DFT results

Formula & Case & Method & Remark & Result \\
\hline
gas-phase dissociation AlMe(OH)2⁻ → Al(OH)2⁻ + CH3 & - & ωB97M-V//ωB97X-D3(BJ) & not checked against measurements; the ion is at best metastable & 0 K dissociation energy 2.02 eV \\
bare Cu(111) & bis(hexafluoroacetylacetonato)copper adsorbed, 1.48 nm² cell & RPBE//r2SCAN+rVV10 & not checked against measurements; a lower, reacted state exists; the adsorbed molecule has a nearly broken bond & adsorption energy of the intact molecule, negative when bound 1.27 eV \\